Calculated properties

RPBE predicts that a slab cut parallel to the (010) plane of ReTi (t_film ≈ 9 Å, surface ∥ parent {110}_cubic, outermost Ti → Nb) has a density of states within about 0.2 eV of the Fermi level of 0.812 states/eV per atom.

MS2 gives neutral Si_Sn in ordered Ge0.5SiSn0.5C (P3m1, no. 156) (24-atom supercell) a density of states within about 0.4 eV of the Fermi level of 0.101 states/eV per atom.

PBE+D3(BJ) predicts that a 2D sheet of Ga2In4Se5S (Cm, no. 8) (2 monolayers) has a mean distance to the nearest neighbour of 2.551 Å, a height between the outermost atoms of 13.60 Å and a mean spacing of the layers of 8.205 Å.

SevenNet-l3i5+D3(BJ) (machine-learned potential) predicts that t-ZrO2 (100) (t_film = 3.6 Å) has a surface energy of 1.13 J/m². When ZrO2 (tetragonal, P42/nmc) is measured, the mean surface energy is 0.9 J/m² (powder, nanostructure, surface enthalpy, nanocrystalline, area from XRD crystallite size, oxide melt solution calorimetry).

r2SCAN meta-GGA predicts that Cd_Al (next to 8 Al, 3 Mo and 1 Ti) in Al6MoTi (C2/m, no. 12) (site fraction 1/18) has a substitution energy of 1.11 eV.

DFT (PBEsol) predicts that Sn4Pd (110) (Ccce, no. 68) (t_film = 8.4 Å) has a density of states within about 0.2 eV of the Fermi level of 0.470 states/eV per atom.

PW91 predicts that a 2D sheet of Bi2MnSe2Te2 (R-3m, no. 166) (2 monolayers) has an ionization potential of 5.13 eV.

PBEsol+D3(BJ) gives GaAlAu (110) (F-43m, no. 216) (t_film = 6.4 Å) a calculated band gap of 0.00 eV.